First-principles data

Task: estimate the r²SCAN result for Y<sub>4</sub>PdPt<sub>2</sub> [R-3m, #166].
Answer: states at Fermi level with spin-orbit coupling 0.71 per eV per atom

Q: What does r²SCAN give for La2AuZn4Al3 [P-4m2]?
A: The mean Bader charge (La) is 1.47 e, the mean Bader charge (Au) is -1.19 e, the mean Bader charge (Zn) is -0.90 e and the mean Bader charge (Al) is 0.62 e.

Task: estimate the r²SCAN result for Ir<sub>4</sub>ZnAl<sub>3</sub> [R-3m, #166].
Answer: field gradient Vzz (Zn) 0.38 ×10²¹ V/m², field gradient's asymmetry (Zn) 0.00, quadrupole coupling size (Zn) 1.12 MHz and highest NQR line (Zn) 0.336 MHz

Task: estimate the r2SCAN+rVV10 shifted to the HSE06 gap result for InNF [C2/m, #12].
Answer: refractive index at long wavelengths 2.02, electronic permittivity 4.07, refractive index at 589 nm 2.19, birefringence at long wavelengths 0.354, birefringence at 589 nm 0.488 and onset of direct absorption at 1 per μm 3.27 eV